DFT-r2SCAN predicts that Li2NiSc2O5 (R3m) has a shear elastic modulus of 60 GPa and an elastic modulus (E) of 155 GPa.
r2SCAN+U gives orthorhombic Cu1 Fe1 O5 Sc2 (Pna2_1, no. 33) a shear elastic modulus of 64 GPa and an elastic modulus (E) of 169 GPa.
DFT-r2SCAN gives cubic Be4 Fe1 Si1 (F-43m, no. 216) a shear elastic modulus of 176 GPa and an elastic modulus (E) of 401 GPa.
DFT-r2SCAN predicts that Lu2Y2FeCo3C4 (P-4m2) has a shear elastic modulus of 68 GPa and an elastic modulus (E) of 175 GPa.